Computed values

According to DFT-HSE06, neutral antisite Ir on the Mg sublattice in MgFeIr2 (space group Fm-3m) (32-atom supercell) has an electronic density of states near the Fermi level (within about 0.4 eV) of 0.258 states/eV per atom, a spin polarisation of the electronic states near the Fermi level of 37.50 %, a net magnetic moment of the simulation cell (spin only) of 35.07 μB and a maximum local spin moment of 3.720 μB.